First-principles data

crystal  method  interface energy [J/m²]
β-Ga$_{2}$O$_{3}$(001) with an AuGa$_{2}$ overlayer  DFT-r2SCAN  1.09
aluminum arsenide (001) with an Yb$_{3}$Si$_{5}$ overlayer  DFT-r2SCAN  -0.14
silicon(001) with a dicobalt silicide overlayer, with interfacial Au  DFT-r2SCAN  0.52
germanium(111) with an Yb$_{3}$Si$_{5}$ overlayer  DFT-r2SCAN  -0.14